Relaxed structures from a DFT study of an adatom of Au on free-standing monolayer BiOCl

They can include metastable forms and reference structures, such as a clean host or a free molecule. Learned potentials proposed many of the starting structures, and made any amorphous part.

A slab (AuBi50Cl50O50, charge +2, net moment 1 μB), relaxed in r2SCAN+rVV10:
151
Lattice="19.2536 0 0 0 19.2536 0 0 0 21" pbc="T T F"
Cl 0 11.55 7.444
Cl 3.85 11.55 7.448
Cl 15.404 11.55 7.448
Cl 0 0.005 7.496
Cl 3.834 0.013 7.484
Cl 7.688 0.007 7.471
Cl 11.565 0.007 7.471
Cl 15.42 0.013 7.483
Cl 0 3.841 7.495
Cl 3.833 3.834 7.483
Cl 7.688 3.839 7.471
Cl 11.566 3.839 7.471
Cl 15.42 3.834 7.483
Cl 0 7.671 7.455
Cl 3.838 7.673 7.452
Cl 7.697 7.689 7.456
Cl 11.556 7.689 7.456
Cl 15.416 7.673 7.451
Cl 7.699 11.55 7.454
Cl 11.555 11.55 7.454
Cl 0 15.43 7.455
Cl 3.837 15.427 7.452
Cl 7.698 15.41 7.456
Cl 11.556 15.41 7.456
Cl 15.416 15.427 7.451
Bi 5.772 1.923 8.839
Bi 9.627 1.923 8.831
Bi 13.482 1.923 8.839
Bi 1.949 5.798 8.799
Bi 5.795 5.781 8.82
Bi 9.627 5.775 8.823
Bi 13.459 5.781 8.82
Bi 17.304 5.799 8.799
Bi 1.931 9.633 8.805
Bi 5.784 9.629 8.815
Bi 9.627 9.624 8.819
Bi 13.47 9.629 8.815
Bi 17.323 9.633 8.805
Bi 1.931 13.465 8.805
Bi 5.784 13.47 8.815
Bi 9.627 13.475 8.819
Bi 13.47 13.47 8.815
Bi 17.323 13.465 8.805
Bi 1.949 17.3 8.798
Bi 5.795 17.318 8.82
Bi 9.627 17.324 8.823
Bi 13.459 17.318 8.82
Bi 17.304 17.3 8.798
Bi 1.928 1.923 8.853
Bi 17.326 1.923 8.853
O 1.917 0.004 10.135
O 9.627 -0.001 10.098
O 17.337 0.004 10.135
O 3.836 1.923 10.138
O 7.702 1.923 10.102
O 11.552 1.923 10.101
O 15.418 1.923 10.138
O 1.917 3.841 10.134
O 9.627 3.847 10.098
O 17.337 3.841 10.134
O 5.775 3.855 10.106
O 13.479 3.855 10.106
O 0 5.796 10.073
O 3.856 5.773 10.097
O 7.702 5.774 10.093
O 11.552 5.774 10.093
O 15.398 5.772 10.097
O 1.928 7.703 10.082
O 5.772 7.699 10.089
O 9.627 7.7 10.09
O 13.482 7.699 10.089
O 17.325 7.703 10.082
O 0 9.63 10.076
O 3.853 9.625 10.082
O 7.702 9.625 10.085
O 11.552 9.625 10.085
O 15.401 9.625 10.082
O 1.926 11.549 10.079
O 5.775 11.55 10.083
O 9.627 11.55 10.087
O 13.478 11.55 10.083
O 17.328 11.549 10.079
O 0 13.469 10.076
O 3.853 13.475 10.082
O 7.702 13.475 10.085
O 11.552 13.475 10.085
O 15.401 13.475 10.082
O 1.928 15.396 10.082
O 5.772 15.4 10.089
O 9.627 15.399 10.09
O 13.482 15.4 10.088
O 17.325 15.396 10.082
O 0 17.303 10.073
O 3.856 17.327 10.097
O 7.702 17.325 10.093
O 11.552 17.325 10.093
O 15.398 17.327 10.097
O 5.775 19.245 10.106
O 13.479 19.245 10.106
O 0 1.922 10.159
Bi 0 3.956 11.295
Bi 0 11.549 11.344
Bi 0 19.143 11.293
Bi 7.715 -0.002 11.373
Bi 7.715 3.848 11.374
Bi 11.538 3.848 11.373
Bi 3.901 3.887 11.367
Bi 15.352 3.887 11.367
Bi 0 7.737 11.354
Bi 3.855 7.717 11.352
Bi 7.706 7.703 11.361
Bi 11.548 7.703 11.361
Bi 15.399 7.717 11.351
Bi 3.855 11.549 11.354
Bi 7.704 11.549 11.358
Bi 11.55 11.55 11.357
Bi 15.398 11.549 11.354
Bi 0 15.361 11.354
Bi 3.855 15.382 11.351
Bi 7.706 15.397 11.361
Bi 11.548 15.397 11.361
Bi 15.399 15.382 11.351
Bi 3.901 19.213 11.367
Bi 15.352 19.213 11.367
Bi 11.538 19.252 11.373
Cl 5.788 1.923 12.739
Cl 9.627 1.923 12.737
Cl 13.466 1.923 12.739
Cl 1.896 5.77 12.733
Cl 5.764 5.772 12.735
Cl 9.627 5.777 12.729
Cl 13.49 5.772 12.735
Cl 17.357 5.769 12.733
Cl 1.919 9.624 12.717
Cl 5.767 9.623 12.719
Cl 9.627 9.627 12.72
Cl 13.487 9.623 12.719
Cl 17.335 9.624 12.717
Cl 1.919 13.476 12.717
Cl 5.766 13.477 12.719
Cl 9.627 13.473 12.72
Cl 13.488 13.477 12.719
Cl 17.334 13.476 12.717
Cl 1.896 17.33 12.732
Cl 5.764 17.327 12.735
Cl 9.627 17.322 12.729
Cl 13.49 17.327 12.735
Cl 17.358 17.331 12.732
Cl 2.279 1.923 13.415
Cl 16.973 1.923 13.419
Au -0.001 1.92 13.556

A slab (AuBi50Cl50O50, charge +2, net moment 1 μB), relaxed in rev-vdW-DF2:
151
Lattice="19.3842 0 0 0 19.3842 0 0 0 21" pbc="T T F"
Cl 3.862 0.014 7.448
Cl 7.741 0.01 7.435
Cl 11.643 0.01 7.435
Cl 15.522 0.014 7.447
Cl 3.862 3.861 7.45
Cl 7.74 3.865 7.436
Cl 11.644 3.865 7.436
Cl 15.522 3.861 7.449
Cl 0 7.725 7.416
Cl 3.869 7.727 7.414
Cl 7.752 7.741 7.42
Cl 11.632 7.741 7.42
Cl 15.516 7.727 7.414
Cl 0 11.626 7.403
Cl 3.88 11.626 7.408
Cl 7.755 11.626 7.415
Cl 11.629 11.626 7.415
Cl 15.505 11.627 7.408
Cl 0 15.53 7.412
Cl 3.871 15.528 7.411
Cl 7.753 15.515 7.417
Cl 11.631 15.515 7.417
Cl 15.514 15.528 7.411
Cl 0 0.005 7.462
Cl 0 3.868 7.464
Bi 1.939 1.936 8.833
Bi 5.809 1.936 8.813
Bi 9.692 1.936 8.806
Bi 13.576 1.936 8.813
Bi 17.445 1.936 8.832
Bi 1.961 5.836 8.773
Bi 5.833 5.821 8.794
Bi 9.692 5.815 8.797
Bi 13.551 5.821 8.794
Bi 17.423 5.836 8.772
Bi 1.945 9.697 8.774
Bi 5.824 9.695 8.786
Bi 9.692 9.69 8.792
Bi 13.56 9.695 8.786
Bi 17.439 9.697 8.773
Bi 1.945 13.557 8.771
Bi 5.824 13.561 8.785
Bi 9.692 13.567 8.79
Bi 13.56 13.561 8.784
Bi 17.439 13.557 8.771
Bi 1.962 17.42 8.769
Bi 5.834 17.435 8.791
Bi 9.692 17.442 8.795
Bi 13.55 17.435 8.791
Bi 17.423 17.42 8.768
O 0 17.411 10.049
O 9.692 0 10.085
O 3.863 1.936 10.132
O 7.754 1.937 10.089
O 11.63 1.937 10.089
O 15.523 1.936 10.132
O 1.938 3.873 10.123
O 5.814 3.882 10.094
O 9.692 3.873 10.087
O 13.57 3.882 10.094
O 17.446 3.873 10.122
O 0 5.845 10.055
O 3.885 5.816 10.085
O 7.755 5.813 10.082
O 11.629 5.813 10.082
O 15.499 5.816 10.085
O 1.944 7.759 10.068
O 5.814 7.753 10.076
O 9.692 7.752 10.078
O 13.57 7.753 10.075
O 17.44 7.758 10.068
O 0 9.697 10.058
O 3.881 9.692 10.066
O 7.756 9.691 10.074
O 11.628 9.691 10.074
O 15.503 9.692 10.066
O 1.94 11.628 10.063
O 5.818 11.628 10.069
O 9.692 11.628 10.073
O 13.566 11.628 10.069
O 17.445 11.628 10.063
O 0 13.559 10.054
O 3.881 13.564 10.064
O 7.756 13.566 10.072
O 11.628 13.566 10.072
O 15.503 13.564 10.064
O 1.945 15.497 10.064
O 5.815 15.504 10.073
O 9.692 15.505 10.075
O 13.57 15.503 10.072
O 17.439 15.498 10.063
O 3.886 17.44 10.081
O 7.755 17.443 10.08
O 11.629 17.443 10.08
O 15.498 17.44 10.081
O 1.938 19.381 10.12
O 5.814 19.375 10.092
O 13.57 19.375 10.092
O 17.447 19.382 10.119
O 0 1.934 10.155
Bi -0.001 3.986 11.304
Bi 0 11.629 11.339
Bi 0 15.466 11.35
Bi 15.505 15.486 11.35
Bi -0.001 19.266 11.302
Bi 3.925 3.916 11.372
Bi 7.766 3.874 11.378
Bi 11.618 3.875 11.378
Bi 15.458 3.916 11.372
Bi 0 7.79 11.354
Bi 3.88 7.772 11.354
Bi 7.758 7.756 11.365
Bi 11.626 7.756 11.365
Bi 15.504 7.772 11.353
Bi 3.882 11.629 11.353
Bi 7.756 11.629 11.36
Bi 11.629 11.629 11.359
Bi 15.503 11.629 11.352
Bi 3.879 15.486 11.35
Bi 7.758 15.501 11.363
Bi 11.627 15.501 11.362
Bi 3.925 19.34 11.369
Bi 15.458 19.341 11.369
Bi 7.765 19.382 11.377
Bi 11.618 19.382 11.376
Cl 9.692 1.936 12.748
Cl 13.555 1.934 12.749
Cl 1.916 5.824 12.743
Cl 5.806 5.813 12.747
Cl 9.692 5.814 12.741
Cl 13.578 5.814 12.747
Cl 17.469 5.822 12.744
Cl 1.932 9.695 12.725
Cl 5.809 9.692 12.73
Cl 9.692 9.692 12.732
Cl 13.576 9.692 12.73
Cl 17.452 9.694 12.725
Cl 1.933 13.566 12.723
Cl 5.808 13.567 12.729
Cl 9.692 13.566 12.731
Cl 13.576 13.567 12.728
Cl 17.451 13.566 12.723
Cl 1.919 17.427 12.739
Cl 5.805 17.442 12.745
Cl 9.692 17.442 12.739
Cl 13.579 17.442 12.745
Cl 17.466 17.431 12.739
Cl 5.828 1.934 12.751
Cl 2.29 1.935 13.445
Cl 17.082 1.935 13.446
Au 19.378 1.94 13.597

A slab (AuBi50Cl50O50, charge +1), relaxed in rev-vdW-DF2:
151
Lattice="19.3842 0 0 0 19.3842 0 0 0 21" pbc="T T F"
Cl 3.864 0.013 7.435
Cl 7.739 0.012 7.422
Cl 11.646 0.013 7.423
Cl 15.52 0.013 7.436
Cl 3.865 3.864 7.435
Cl 7.739 3.865 7.422
Cl 11.646 3.865 7.423
Cl 15.521 3.863 7.436
Cl 0.001 7.731 7.4
Cl 3.873 7.733 7.399
Cl 7.753 7.742 7.403
Cl 11.633 7.742 7.403
Cl 15.513 7.731 7.4
Cl 0 11.63 7.389
Cl 3.88 11.631 7.392
Cl 7.756 11.631 7.399
Cl 11.629 11.631 7.399
Cl 15.505 11.63 7.393
Cl -0.001 15.53 7.4
Cl 3.872 15.529 7.399
Cl 7.753 15.52 7.403
Cl 11.632 15.52 7.403
Cl 15.512 15.529 7.399
Cl -0.001 0.005 7.45
Cl 0.001 3.871 7.45
Bi 1.935 1.939 8.833
Bi 5.808 1.939 8.814
Bi 9.692 1.938 8.8
Bi 13.577 1.939 8.815
Bi 17.449 1.939 8.835
Bi 1.961 5.835 8.774
Bi 5.833 5.824 8.788
Bi 9.692 5.815 8.795
Bi 13.551 5.824 8.789
Bi 17.422 5.835 8.775
Bi 1.945 9.7 8.771
Bi 5.825 9.696 8.782
Bi 9.692 9.694 8.785
Bi 13.56 9.696 8.782
Bi 17.44 9.7 8.771
Bi 1.945 13.562 8.771
Bi 5.825 13.565 8.782
Bi 9.693 13.568 8.784
Bi 13.56 13.566 8.782
Bi 17.44 13.563 8.771
Bi 1.962 17.427 8.774
Bi 5.834 17.437 8.788
Bi 9.693 17.446 8.795
Bi 13.552 17.437 8.788
Bi 17.423 17.427 8.775
O 0.001 5.849 10.047
O 0 17.412 10.047
O 9.692 0.002 10.083
O 3.86 1.938 10.132
O 7.751 1.938 10.087
O 11.633 1.939 10.087
O 15.525 1.939 10.133
O 1.945 3.882 10.114
O 5.813 3.884 10.091
O 9.692 3.875 10.084
O 13.571 3.884 10.092
O 17.44 3.881 10.117
O 3.886 5.819 10.079
O 7.755 5.814 10.078
O 11.629 5.814 10.078
O 15.499 5.818 10.08
O 1.947 7.762 10.06
O 5.818 7.758 10.068
O 9.692 7.753 10.071
O 13.567 7.757 10.069
O 17.438 7.762 10.061
O 0 9.698 10.05
O 3.881 9.697 10.058
O 7.756 9.692 10.067
O 11.629 9.692 10.067
O 15.504 9.696 10.059
O 1.941 11.631 10.055
O 5.821 11.631 10.062
O 9.693 11.631 10.066
O 13.564 11.631 10.063
O 17.444 11.631 10.056
O 0 13.564 10.05
O 3.881 13.565 10.059
O 7.756 13.569 10.067
O 11.629 13.569 10.067
O 15.504 13.565 10.059
O 1.947 15.499 10.061
O 5.819 15.504 10.068
O 9.693 15.508 10.071
O 13.567 15.504 10.069
O 17.438 15.499 10.061
O 3.886 17.443 10.079
O 7.756 17.447 10.078
O 11.629 17.447 10.079
O 15.499 17.443 10.08
O 1.945 19.379 10.115
O 5.813 19.377 10.091
O 13.571 19.378 10.092
O 17.44 19.38 10.116
O 0.001 1.939 10.153
Bi 0.001 3.988 11.306
Bi 0 7.791 11.345
Bi 3.88 7.774 11.35
Bi 0.001 11.631 11.337
Bi 3.882 11.631 11.343
Bi 15.504 11.631 11.343
Bi 0.001 15.472 11.345
Bi 0.001 19.275 11.305
Bi 7.765 0.001 11.37
Bi 11.62 0 11.371
Bi 3.921 3.921 11.364
Bi 7.764 3.877 11.37
Bi 11.619 3.877 11.371
Bi 15.463 3.921 11.366
Bi 7.756 7.759 11.354
Bi 11.628 7.76 11.355
Bi 15.505 7.775 11.351
Bi 7.757 11.631 11.351
Bi 11.628 11.631 11.352
Bi 3.88 15.488 11.35
Bi 7.757 15.502 11.354
Bi 11.629 15.502 11.355
Bi 15.506 15.488 11.351
Bi 3.921 19.341 11.364
Bi 15.463 19.341 11.365
Cl 1.924 5.835 12.748
Cl 9.692 5.816 12.746
Cl 17.463 5.834 12.748
Cl 1.933 9.696 12.729
Cl 5.812 9.696 12.733
Cl 9.693 9.693 12.736
Cl 13.573 9.695 12.734
Cl 17.452 9.695 12.729
Cl 1.934 13.564 12.729
Cl 5.812 13.566 12.733
Cl 9.692 13.568 12.736
Cl 13.573 13.565 12.734
Cl 17.452 13.564 12.729
Cl 1.923 17.425 12.748
Cl 9.692 17.446 12.746
Cl 17.461 17.425 12.748
Cl 5.83 1.938 12.758
Cl 9.692 1.939 12.754
Cl 13.552 1.938 12.758
Cl 5.81 5.817 12.75
Cl 13.576 5.817 12.751
Cl 5.809 17.444 12.751
Cl 13.575 17.444 12.751
Cl 2.284 1.938 13.456
Cl 17.074 1.938 13.47
Au 19.371 1.937 13.611

A slab (AuBi50Cl50O50, net moment 1 μB), relaxed in rev-vdW-DF2:
151
Lattice="19.3842 0 0 0 19.3842 0 0 0 21" pbc="T T F"
Cl 0 0.004 7.446
Cl 3.864 0.012 7.431
Cl 7.739 0.012 7.419
Cl 11.645 0.012 7.419
Cl 15.519 0.012 7.432
Cl 0.001 3.87 7.445
Cl 3.865 3.864 7.431
Cl 7.739 3.865 7.419
Cl 11.646 3.866 7.418
Cl 15.521 3.863 7.431
Cl 0.001 7.73 7.397
Cl 3.872 7.733 7.396
Cl 7.752 7.742 7.4
Cl 11.633 7.742 7.4
Cl 15.513 7.732 7.396
Cl 0 11.631 7.387
Cl 3.879 11.631 7.39
Cl 7.755 11.631 7.396
Cl 11.629 11.631 7.396
Cl 15.506 11.63 7.39
Cl 0 15.53 7.397
Cl 3.872 15.529 7.397
Cl 7.752 15.519 7.4
Cl 11.632 15.519 7.4
Cl 15.512 15.528 7.397
Bi 1.935 1.939 8.843
Bi 5.808 1.939 8.825
Bi 9.692 1.938 8.81
Bi 13.576 1.938 8.825
Bi 17.449 1.939 8.843
Bi 1.961 5.835 8.785
Bi 5.833 5.825 8.799
Bi 9.692 5.815 8.806
Bi 13.551 5.824 8.8
Bi 17.421 5.835 8.786
Bi 1.945 9.7 8.783
Bi 5.824 9.696 8.794
Bi 9.692 9.694 8.796
Bi 13.56 9.696 8.794
Bi 17.44 9.7 8.783
Bi 1.944 13.563 8.784
Bi 5.824 13.565 8.794
Bi 9.692 13.567 8.797
Bi 13.56 13.566 8.794
Bi 17.44 13.563 8.784
Bi 1.963 17.427 8.786
Bi 5.834 17.437 8.8
Bi 9.692 17.446 8.807
Bi 13.551 17.437 8.8
Bi 17.423 17.428 8.786
O 9.692 0.002 10.091
O 3.861 1.938 10.139
O 7.751 1.939 10.094
O 11.633 1.939 10.094
O 15.524 1.938 10.139
O 1.945 3.881 10.121
O 5.814 3.884 10.098
O 9.692 3.875 10.09
O 13.57 3.884 10.099
O 17.439 3.881 10.122
O 0 5.85 10.054
O 3.886 5.819 10.087
O 7.756 5.816 10.086
O 11.629 5.815 10.086
O 15.499 5.819 10.088
O 1.946 7.762 10.069
O 5.818 7.758 10.077
O 9.692 7.754 10.079
O 13.567 7.758 10.077
O 17.438 7.762 10.069
O 0 9.698 10.059
O 3.88 9.697 10.067
O 7.756 9.693 10.075
O 11.629 9.693 10.076
O 15.505 9.697 10.068
O 1.941 11.631 10.065
O 5.82 11.63 10.072
O 9.692 11.63 10.075
O 13.565 11.631 10.072
O 17.444 11.631 10.065
O 0 13.564 10.06
O 3.88 13.565 10.068
O 7.756 13.568 10.076
O 11.629 13.568 10.076
O 15.504 13.565 10.068
O 1.947 15.499 10.07
O 5.819 15.503 10.078
O 9.692 15.507 10.08
O 13.566 15.503 10.077
O 17.438 15.5 10.07
O 0 17.411 10.055
O 3.887 17.442 10.089
O 7.756 17.446 10.087
O 11.628 17.446 10.086
O 15.498 17.442 10.088
O 1.945 19.379 10.122
O 5.814 19.377 10.099
O 13.57 19.377 10.099
O 17.439 19.379 10.122
O 0 1.938 10.157
Bi 0 3.986 11.309
Bi 0 11.631 11.344
Bi 3.881 11.631 11.349
Bi 15.504 11.631 11.35
Bi 0.001 19.276 11.309
Bi 7.765 0.002 11.376
Bi 11.62 0.001 11.375
Bi 3.92 3.919 11.37
Bi 7.764 3.876 11.375
Bi 11.62 3.876 11.375
Bi 15.463 3.919 11.37
Bi 0 7.79 11.35
Bi 3.879 7.773 11.356
Bi 7.756 7.759 11.36
Bi 11.628 7.759 11.36
Bi 15.505 7.774 11.356
Bi 7.757 11.63 11.358
Bi 11.628 11.631 11.358
Bi 0 15.473 11.352
Bi 3.88 15.489 11.357
Bi 7.757 15.502 11.361
Bi 11.628 15.502 11.361
Bi 15.505 15.49 11.357
Bi 3.922 19.343 11.37
Bi 15.464 19.343 11.37
Cl 1.932 9.696 12.748
Cl 17.451 9.696 12.748
Cl 1.933 13.564 12.748
Cl 17.452 13.564 12.748
Cl 5.837 1.938 12.776
Cl 9.692 1.939 12.77
Cl 13.548 1.938 12.775
Cl 1.925 5.834 12.765
Cl 5.811 5.818 12.768
Cl 9.693 5.817 12.764
Cl 13.575 5.818 12.769
Cl 17.461 5.833 12.765
Cl 5.812 9.696 12.753
Cl 9.693 9.694 12.755
Cl 13.573 9.696 12.753
Cl 5.812 13.565 12.753
Cl 9.692 13.567 12.755
Cl 13.572 13.565 12.753
Cl 1.924 17.425 12.766
Cl 5.81 17.443 12.769
Cl 9.692 17.445 12.765
Cl 13.573 17.443 12.769
Cl 17.459 17.426 12.766
Cl 2.301 1.938 13.47
Cl 17.076 1.937 13.474
Au 19.38 1.937 13.613

A slab (AuBi50Cl50O50, charge -1), relaxed in r2SCAN+rVV10:
151
Lattice="19.2536 0 0 0 19.2536 0 0 0 21" pbc="T T F"
Cl 0.054 -0.001 6.745
Cl 3.848 0 6.734
Cl 7.705 0 6.734
Cl 11.499 0.001 6.745
Cl 3.851 3.853 6.722
Cl 7.701 3.853 6.722
Cl 15.404 3.904 6.745
Cl 0.003 7.702 6.722
Cl 3.854 7.705 6.707
Cl 7.698 7.705 6.707
Cl 11.55 7.702 6.722
Cl 15.403 7.698 6.734
Cl 3.854 11.549 6.707
Cl 7.698 11.549 6.707
Cl 0.003 11.552 6.722
Cl 11.55 11.552 6.722
Cl 15.403 11.555 6.734
Cl 15.403 15.349 6.745
Cl 3.852 15.4 6.722
Cl 7.701 15.401 6.722
Cl 15.403 0 6.805
Cl 0.022 3.871 6.754
Cl 11.532 3.872 6.754
Cl 0.021 15.382 6.754
Cl 11.531 15.382 6.754
Bi 1.9 1.931 8.124
Bi 5.776 1.925 8.121
Bi 9.652 1.93 8.124
Bi 1.932 5.783 8.113
Bi 5.776 5.779 8.116
Bi 9.62 5.783 8.113
Bi 13.472 5.751 8.124
Bi 17.333 5.751 8.124
Bi 1.928 9.627 8.116
Bi 5.776 9.627 8.111
Bi 9.624 9.627 8.116
Bi 13.478 9.627 8.121
Bi 17.328 9.627 8.121
Bi 1.932 13.471 8.113
Bi 5.776 13.475 8.116
Bi 9.62 13.471 8.113
Bi 13.473 13.503 8.124
Bi 17.333 13.503 8.124
Bi 1.9 17.324 8.124
Bi 5.776 17.329 8.121
Bi 9.652 17.323 8.124
Bi 13.536 1.867 8.262
Bi 17.27 1.867 8.262
Bi 13.537 17.387 8.262
Bi 17.27 17.388 8.262
O 1.925 0 9.388
O 5.776 0 9.386
O 9.627 0 9.388
O 3.852 1.928 9.389
O 7.701 1.928 9.389
O 0.032 1.954 9.446
O 11.52 1.954 9.446
O 1.939 3.872 9.393
O 5.776 3.852 9.377
O 9.614 3.872 9.393
O 13.449 3.883 9.445
O 17.357 3.883 9.446
O 0.022 5.789 9.393
O 3.86 5.785 9.382
O 7.692 5.785 9.382
O 11.531 5.79 9.393
O 15.403 5.776 9.388
O 1.934 7.711 9.382
O 5.776 7.707 9.375
O 9.618 7.711 9.382
O 13.475 7.703 9.389
O 17.331 7.703 9.389
O 0.002 9.627 9.377
O 3.856 9.627 9.375
O 7.696 9.627 9.375
O 11.551 9.627 9.377
O 15.403 9.627 9.386
O 1.934 11.543 9.382
O 5.776 11.547 9.375
O 9.618 11.543 9.382
O 13.475 11.551 9.389
O 17.331 11.551 9.389
O 0.022 13.464 9.393
O 3.86 13.469 9.382
O 7.692 13.469 9.382
O 11.531 13.464 9.393
O 15.403 13.478 9.388
O 1.939 15.381 9.393
O 5.776 15.401 9.377
O 9.614 15.381 9.393
O 13.449 15.371 9.445
O 17.357 15.371 9.446
O 0.032 17.299 9.446
O 3.852 17.326 9.389
O 7.701 17.326 9.389
O 11.52 17.299 9.446
O 13.377 0 9.455
O 17.43 0 9.456
O 15.403 2.027 9.456
O 15.403 17.227 9.455
Bi 3.852 0 10.649
Bi 7.701 0 10.649
Bi 3.858 3.849 10.65
Bi 7.695 3.849 10.65
Bi -0.002 7.708 10.65
Bi 3.853 7.704 10.644
Bi 7.699 7.704 10.644
Bi 11.554 7.708 10.65
Bi 15.403 7.703 10.649
Bi -0.002 11.545 10.65
Bi 3.853 11.55 10.644
Bi 7.699 11.55 10.644
Bi 11.554 11.546 10.65
Bi 15.403 11.552 10.649
Bi 3.858 15.405 10.65
Bi 7.695 15.405 10.65
Bi 0.029 0 10.657
Bi 11.524 0 10.657
Bi 0.036 3.887 10.662
Bi 11.516 3.886 10.662
Bi 15.403 3.88 10.657
Bi 0.036 15.367 10.662
Bi 11.517 15.367 10.662
Bi 15.403 15.375 10.657
Bi 15.404 0 11.677
Cl 5.776 9.627 12.049
Cl 5.776 1.927 12.051
Cl 1.982 1.955 12.077
Cl 9.571 1.956 12.077
Cl 13.441 1.963 12.125
Cl 17.365 1.963 12.126
Cl 1.951 5.801 12.062
Cl 5.776 5.786 12.052
Cl 9.602 5.801 12.062
Cl 13.448 5.833 12.077
Cl 17.359 5.833 12.077
Cl 1.936 9.627 12.052
Cl 9.617 9.627 12.052
Cl 13.476 9.627 12.051
Cl 17.33 9.627 12.051
Cl 13.447 13.42 12.077
Cl 17.358 13.42 12.077
Cl 1.95 13.453 12.061
Cl 5.776 13.467 12.052
Cl 9.602 13.452 12.062
Cl 1.982 17.298 12.077
Cl 5.776 17.327 12.051
Cl 9.57 17.298 12.077
Cl 13.44 17.291 12.125
Cl 17.365 17.291 12.126
Au 15.402 -0.001 14.293

A slab (AuBi50Cl50O50, charge -1), relaxed in rev-vdW-DF2:
151
Lattice="19.3842 0 0 0 19.3842 0 0 0 21" pbc="T T F"
Cl 3.873 0 6.912
Cl 7.758 0 6.912
Cl 0.002 3.879 6.94
Cl 3.877 3.873 6.898
Cl 7.753 3.873 6.898
Cl 11.629 3.879 6.94
Cl 15.508 7.75 6.911
Cl 3.878 7.755 6.884
Cl 7.753 7.755 6.884
Cl 11.634 7.754 6.898
Cl 19.381 7.754 6.898
Cl 3.878 11.63 6.884
Cl 7.753 11.63 6.884
Cl 11.634 11.63 6.898
Cl 15.508 11.635 6.912
Cl 19.381 11.63 6.898
Cl 0.002 15.506 6.94
Cl 3.877 15.511 6.898
Cl 7.753 15.511 6.898
Cl 11.629 15.506 6.94
Cl 0.001 0 6.957
Cl 11.629 0 6.957
Cl 15.508 0 7.016
Cl 15.508 3.878 6.957
Cl 15.508 15.506 6.957
Bi 1.921 1.943 8.325
Bi 5.815 1.939 8.308
Bi 9.709 1.943 8.325
Bi 1.939 5.816 8.307
Bi 5.815 5.818 8.3
Bi 9.692 5.816 8.307
Bi 13.564 5.798 8.325
Bi 17.451 5.798 8.325
Bi 1.942 9.692 8.3
Bi 5.815 9.692 8.293
Bi 9.689 9.692 8.3
Bi 13.568 9.692 8.308
Bi 17.447 9.692 8.308
Bi 1.939 13.569 8.307
Bi 5.815 13.566 8.3
Bi 9.692 13.569 8.307
Bi 13.564 13.586 8.325
Bi 17.451 13.586 8.325
Bi 1.922 17.441 8.325
Bi 5.815 17.445 8.308
Bi 9.709 17.441 8.325
Bi 13.608 1.899 8.458
Bi 17.406 1.899 8.458
Bi 13.608 17.485 8.458
Bi 17.407 17.485 8.458
O 1.943 0 9.605
O 5.815 0 9.589
O 9.688 0 9.605
O 3.881 1.939 9.594
O 7.75 1.939 9.594
O 1.956 3.891 9.593
O 5.815 3.88 9.578
O 9.674 3.891 9.593
O 0.015 5.833 9.593
O 3.885 5.824 9.581
O 7.746 5.824 9.581
O 11.616 5.833 9.593
O 15.508 5.819 9.605
O 1.947 7.761 9.581
O 5.815 7.758 9.572
O 9.684 7.761 9.581
O 13.569 7.757 9.594
O 17.446 7.757 9.594
O 0.003 9.692 9.578
O 3.882 9.692 9.572
O 7.749 9.692 9.572
O 11.628 9.692 9.578
O 15.508 9.692 9.589
O 1.947 11.623 9.581
O 5.815 11.626 9.572
O 9.684 11.623 9.581
O 13.569 11.627 9.594
O 17.446 11.627 9.594
O 0.015 13.551 9.593
O 3.885 13.561 9.581
O 7.746 13.561 9.581
O 11.616 13.551 9.593
O 15.507 13.565 9.605
O 1.956 15.493 9.593
O 5.815 15.505 9.578
O 9.674 15.493 9.593
O 3.881 17.446 9.594
O 7.75 17.446 9.594
O 13.505 0 9.718
O 17.51 0 9.719
O 0.03 1.958 9.652
O 11.6 1.958 9.651
O 15.507 2.002 9.718
O 13.55 3.907 9.651
O 17.465 3.907 9.651
O 13.549 15.477 9.651
O 17.465 15.477 9.651
O 0.03 17.426 9.652
O 11.6 17.426 9.651
O 15.507 17.382 9.718
Bi 0.037 0 10.914
Bi 3.885 0 10.872
Bi 7.746 0 10.872
Bi 11.593 0 10.914
Bi 0.018 3.895 10.902
Bi 3.882 3.88 10.866
Bi 7.749 3.88 10.866
Bi 11.613 3.895 10.902
Bi 15.507 3.914 10.914
Bi 0.003 7.759 10.866
Bi 3.88 7.757 10.859
Bi 7.751 7.757 10.859
Bi 11.628 7.759 10.866
Bi 15.507 7.762 10.872
Bi 0.003 11.626 10.866
Bi 3.88 11.628 10.859
Bi 7.751 11.628 10.859
Bi 11.628 11.626 10.866
Bi 15.508 11.623 10.872
Bi 0.018 15.49 10.902
Bi 3.882 15.505 10.866
Bi 7.749 15.505 10.866
Bi 11.613 15.489 10.902
Bi 15.508 15.47 10.914
Bi 15.508 0 11.405
Cl 5.816 1.941 12.278
Cl 1.994 1.971 12.305
Cl 9.637 1.971 12.304
Cl 13.476 2.031 12.296
Cl 17.539 2.032 12.296
Cl 1.969 5.846 12.284
Cl 5.816 5.83 12.273
Cl 9.662 5.845 12.284
Cl 13.537 5.87 12.305
Cl 17.478 5.871 12.304
Cl 1.953 9.692 12.273
Cl 5.815 9.692 12.27
Cl 9.678 9.692 12.273
Cl 13.567 9.692 12.278
Cl 17.449 9.692 12.278
Cl 1.969 13.539 12.284
Cl 9.662 13.539 12.284
Cl 13.537 13.514 12.304
Cl 17.478 13.514 12.304
Cl 5.816 13.555 12.273
Cl 1.994 17.413 12.305
Cl 5.816 17.443 12.278
Cl 9.637 17.414 12.305
Cl 13.476 17.353 12.296
Cl 17.539 17.352 12.296
Au 15.508 0.001 14.116
